DFT results

transition-state theory on ωB97M-V//r2SCAN+rVV10 gives the reaction O-H* + HfI4 → O-HfI3* + HI at a full inhibitor layer of bis(dimethylamino)dimethylsilane (bound by SiMe2(NMe2)2 + H* → SiC4H12N* + C2H7N; 1.7 per nm²) on amorphous HfO2 with 6.7 OH per nm² (1.19 nm² cell, gas at 10 Pa) (remark: not checked against measurements; an unconfirmed saddle; one patch of a glass that a learned potential made; other bonds change too; with estimated vibrations) a log kb (base 10, backward reaction, s⁻¹) at 250 °C of -5.6 and a log10 of the reaction probability per surface collision at 250 °C of 0.0.
transition-state theory with Eckart tunneling on r2SCAN-D4//ωB97X-D3(BJ) gives the gas-phase abstraction TiF4 + SiH3 → TiF3 + SiH3F (remark: not checked against measurements) a log10 k at 100 °C (high-pressure limit, k in cm³ molecule⁻¹ s⁻¹) of -15.8, a log10 k at 200 °C (high-pressure limit, k in cm³ molecule⁻¹ s⁻¹) of -15.0, a log10 k at 300 °C (high-pressure limit, k in cm³ molecule⁻¹ s⁻¹) of -14.5 and a log10 k at 400 °C (high-pressure limit, k in cm³ molecule⁻¹ s⁻¹) of -14.1.
transition-state theory on r2SCAN+rVV10 predicts that a single molybdenum adatom on Cu(111) whose surface layer is a quarter Pd (remark: not checked against measurements; the added element's arrangement is assumed) has a k_hop per path along the easiest direction (T = 25 °C) of 9.2e+09 s⁻¹ and a k_hop per path along the easiest direction (T = 100 °C) of 2.4e+10 s⁻¹.
LAK on r2SCAN geometries gives an O atom (bonded to 2 Ga and 1 Zn; 2.93 Å from the defect) at interstitial H (charge -1; as H on metal; nearest metals Ga at 1.6 Å, Zn at 2.4 Å, Ga at 3.0 Å, Ga at 3.2 Å and Zn at 3.3 Å) in amorphous Ga-Zn oxide (Ga:Zn = 1:1) (remark: such values missed their lab check; a learned potential made the glass; usually not the lowest form at this charge) a NQCC C_Q for ¹⁷O of 4.72 MHz.
vdW-DF2 gives AlEt3 adsorbed on bare CoSi2(111), ending in a Si-Co-Si trilayer (molecular adsorption, coverage 0.91 nm⁻²) (remark: at best metastable, as a reacted form is lower in r2SCAN+rVV10) a shortest interfacial Al-Co bond, adsorbate Al to substrate Co of 2.62 angstrom.
HSE06 (partly with r2SCAN force constants) + T-matrix and Boltzmann transport predicts that Cr(Mg) in B1 MgO (1 × 10^20 defects per cm^3, each with charge +1 and 3 unpaired electrons, no phonon scattering by free carriers) (remark: the same calculation in r2SCAN missed its lab check on dopants that give free carriers; the defect's scattering is probably a little low; leaves out scattering by the defect's spin or reorientation) has a phonon thermal conductivity at 300 K with defect-induced force-constant changes but no mass difference of 51.3 W/m-K.
r2SCAN+rVV10 gives a free-standing (100) film of 4 cation layers cut from tetragonal (P42/nmc) ZrO2 (indexed on a 3.6 × 3.6 × 5.2 Å cell, bare) (remark: not checked against measurements; the film left that phase as it relaxed, and what it became depends on the search) an excess normal force per unit width per face along the 5.20 Å cell edge (positive in tension) of -3.60 N/m, an excess stress per surface transverse to the 5.20 Å cell edge (positive values tensile) of 6.60 N/m and a magnitude of the excess shear force per unit length per face along the 5.20 Å cell edge of 0.02 N/m.
a collision-limit estimate on PBE0-D3(BJ) predicts that the gas-phase reaction Zr(vinyl)4 → Zr(vinyl)3 + vinyl (remark: not checked against measurements) has an upper-bound log10 k(p→∞) at 200 °C, with k in s⁻¹ of -14.3, an upper-bound log10 k(p→∞) at 300 °C, with k in s⁻¹ of -8.5 and an upper-bound log10 k(p→∞) at 400 °C, with k in s⁻¹ of -4.4.
detailed balance with unit sticking on optB88-vdW//rev-vdW-DF2 gives AlFI2 adsorbed on Al/Ir-terminated IrAl(110) (remark: the same calculation in rev-vdW-DF2 missed its lab check on binding energies; some starts fell apart, so it may be short-lived) a log10 k_des(200 °C) in s⁻¹ of -14.8, a log10 k_des(300 °C) in s⁻¹ of -9.2 and a log10 k_des(400 °C) in s⁻¹ of -5.4.
r2SCAN+rVV10 predicts that the reaction BH3(g) → BH2* + H* (dissociative adsorption) at the two atoms of one dimer (bare Si and bare Si) on clean Si₀.₇₅Ge₀.₂₅(001)-(2×1) surface of a layer commensurate with the silicon lattice (−1.0% in-plane strain) (in-plane supercell area 2.36 nm²) (remark: one random arrangement of the alloy) has a zero-point vibrational energy (ZPVE) correction to the barrier height, measured from the adsorbed state of -0.05 eV, a zero-point vibrational energy (ZPVE) correction to the TS energy, relative to the separated reactants of 0.06 eV, a zero-point vibrational contribution to ΔE_ads in the pre-reaction state of 0.10 eV and a ΔZPE of reaction (separated reactants → product) of 0.07 eV.
r2SCAN + one-dimensional multiphonon theory with HSE06 coupling predicts that the Hᵢ–Hᵢ complex in 4H-SiC (N↑ − N↓ equivalent to 1 μB at q = -1 and 0 μB at q = -2) (remark: one charge is never the lowest (negative U); the pair isn't bound at some charges; such values missed their lab check badly, and real capture can be far faster) has a direct multiphonon electron capture cross-section at 300 K, charge state -1 of 1.9e-18 cm².
ωB97M-V//ωB97X-D3(BJ) gives gaseous BH2 (name: boron dihydride) an AIE of 8.16 eV.